Simulation summary

ordered InSe1.25S0.75 [Cm], Cm ordering, 40% unlike pairs | vdW-DF2 (remark: doubtful: it includes the strain energy of another functional's geometry) | formation enthalpy -0.30 eV per atom
MgTa5O12 [C2] | DFT-r2SCAN | formation enthalpy -2.80 eV per atom
Zn5Cu4 [I4/mmm] | DFT-r2SCAN | formation enthalpy -0.08 eV per atom
AlW2ZrC4 [C2/m] | SevenNet-0 (machine-learned potential) | formation enthalpy -0.17 eV per atom
WYP3 [Cmcm] | SevenNet-l3i5 (machine-learned potential) (remark: doubtful: it relaxed to a cell whose proportions differ from the given one's by over 8%) | formation enthalpy -0.46 eV per atom
Hf2PtS6 [P-3m1] | DFT (LDA) (remark: doubtful: it includes the strain energy of another functional's geometry) | formation enthalpy -1.30 eV per atom
Pt2S2SeTe [P21/m] | rev-vdW-DF2 | formation enthalpy -0.39 eV per atom
ZnPb5STe5 [P3m1] | PET-OMAD-S (machine-learned potential) | formation enthalpy -0.20 eV per atom